Calculated properties

PBEsol gives a (11-20)-oriented surface of TlBiSeTe (R3m) (4.4 Å film) an EA of 3.57 eV. PBEsol gives a two-dimensional structure of hafnium(IV) sulfide an EA of 5.91 eV. PBE gives a (11-20)-oriented surface of ordered W<sub>0.5</sub>Mo<sub>0.5</sub>N (P3m1) (5.9 Å film) an EA of 4.06 eV. r2SCAN+D3(BJ) predicts that a (0001)-oriented surface of α-quartz silicon(IV) oxide (P3<sub>2</sub>21) (12.7 Å film) has an EA of 4.22 eV. As measured, SiO2 (amorphous) has an electron affinity of 0.9 eV (298 K). optB88-vdW gives a two-dimensional structure of ordered In<sub>0.75</sub>Ga<sub>0.25</sub>Se (Pm) (2 layers) (remark: doubtful) an EA of 5.08 eV. r2SCAN+D4 predicts that a two-dimensional structure of orthorhombic diantimony triselenide (2 layers) has an EA of 4.23 eV. In experiments on Sb2Se3 (Pnma), the electron affinity is 4.15 eV. HSE06 predicts that a V<sub>Se</sub>[0] center (next to 1 Bi and 5 Sb) in a sheet of BiSb<sub>3</sub>Se<sub>3</sub>Te<sub>3</sub> (20-atom cell) (remark: doubtful) has an EA of 4.02 eV. r2SCAN gives a (100)-oriented surface of KCdSb (P4/nmm) (19.2 Å film) an EA of 2.82 eV. r2SCAN gives a (11-20)-oriented surface of KCaCO<sub>3</sub>F (P-6m2) (12.9 Å film) an EA of 1.33 eV. HSE06@PBE predicts that a (001)-oriented surface of rutile hafnium(IV) oxide (P4<sub>2</sub>/mnm) (4.8 Å film) has an EA of 1.94 eV. When HfO2 (phase not stated) is measured, the electron affinity is 2.7 eV. HSE06@PBE predicts that a two-dimensional structure of Ge<sub>4</sub>NF<sub>4</sub>Cl (Cm) (2 layers) (remark: doubtful) has an EA of 2.04 eV. PBE gives a (11-20)-oriented surface of SnZnSeTe (R3m) (8.1 Å film) an EA of 3.83 eV. WC gives a (0001)-oriented surface of β-trisilicon tetranitride (P6<sub>3</sub>/m) (7.3 Å film) an EA of 3.93 eV. Experimentally, Si3N4 (amorphous) has an electron affinity of 2.1 eV. PBE gives the (111) surface of PbF2 (Fm-3m) (13.8 Å film) an EA of 2.42 eV. HSE06@PBE gives a (11-20)-oriented surface of zinc silicon nitride (P3m1) (7.7 Å film) an EA of 3.75 eV. PBE+D3(BJ) gives a (100)-oriented surface of ordered GaP<sub>0.5</sub>As<sub>0.5</sub> (Pmn2<sub>1</sub>) (5.9 Å film) an EA of 4.38 eV.